Calculated properties

Crystal, Symmetry, Case, Theory, Remark, Result
rutile germanium oxide, "P42/mnm, No. 136", "V(O), overall spin moment 1 μB when the defect charge is +1, 0 μB when it is 0", r²SCAN + one-dimensional multiphonon theory with HSE06 coupling, "one charge is never the lowest (negative U); near or past the s-wave limit, so it only shows fast capture; such values missed their lab check badly, and real capture can be far faster", direct multiphonon capture cross-section at 300 K (electron capture at charge +1) 2.1e-12 cm²
zinc blende ZnS, -, "Ge(Zn), charge +2, atom: Zn with 4 S at 2.30 to 2.46 Å, 3.9 Å from the defect", PBEsol ΔSCF on r²SCAN geometries, "such values missed their lab check, which had only other elements", core-level Zn 2p binding-energy shift (relative to the perfect crystal) 0.83 eV
α-cristobalite SiO2(101) with a single-silanol density of 4.9 nm⁻², -, "reaction O-H* + TiCp(OMe)3 → O-Ti(C5H5)(OMe)2* + MeOH (first ligand exchange), 1.63 nm² surface cell", RPBE//r²SCAN+rVV10, r2SCAN+rVV10 missed its lab check on barriers, "activation barrier (from the adsorbed state) 0.86 eV; transition-state energy (relative to the separated reactants) 0.78 eV; reverse barrier (from the adsorbed products) 0.88 eV; overall barrier (largest rise from any state to a later one, desorption included) 0.86 eV"
zinc telluride (ZnTe), "F-43m, No. 216", "(H(i)–Cl(Te)) defect complex, charge state 0, C_2v symmetry", HSE06 at r²SCAN's lattice, -, "mean distance from H to 2 Zn neighbours (for the defect's H, 64-site cell, one k-point) 1.722 Å; mean distance from Cl to 2 Zn neighbours (for the defect's Cl, 64-site cell, one k-point) 2.390 Å"
4H-carborundum, "P63mc, No. 186", "(P(C)–Be(Si)) defect complex, 4H, charge +1, sites Si[4 C, 1.89–1.90 Å] and C[4 Si, 1.89 Å]", r²SCAN, such values missed their lab check; the ground state's spin is unsure; the frozen core may make Si's shifts 10 to 20% too large, "initial-state Si 2p binding-energy shift from the perfect crystal (one atom 3.6 Å from the defect's centre, the higher in value of 2 sorts there) 0.44 eV"
Ir* on Si-terminated IrSi(011) (b < a < c) pre-covered with 16.5 Si nm⁻², -, 1.57 nm² surface supercell, rev-vdW-DF2, the surface itself rearranges, shortest bond from adsorbate Ir to surface Si 2.27 Å
Ta4N5, I4/m, Bi migration by the interstitial mechanism, PBEsol on r²SCAN geometries, not checked against measurements; a lower path may be missing, "migration barrier (along [001]) 4.80 eV; upper bound on the migration barrier (in all three dimensions) 5.19 eV; solution energy at the highest saddle (against bulk Bi) 12.42 eV; migration barrier as a true interstitial, never resting on a host atom's site 4.86 eV"
hexagonal gallium(III) nitride, -, "(N(i)–S(N)) defect complex, lowest-energy configuration for each charge state", HSE06, the pair may not be bound; not checked against measurements, transition level above the valence band top at a hydrostatic volume change of -1.5% (+1/0) 1.075 eV; transition level above the valence band top at a hydrostatic volume change of +1.5% (+1/0) 1.081 eV; transition level above the valence band top at -2% biaxial strain in the (001) plane (+1/0) 1.040 eV; transition level above the valence band top at +2% biaxial strain in the (001) plane (+1/0) 0.989 eV; transition level above the valence band top at -1% strain under uniaxial stress along [100] in the most favourable orientation (+1/0) 1.023 eV; transition level above the valence band top at +1% strain under uniaxial stress along [100] in the most favourable orientation (+1/0) 1.080 eV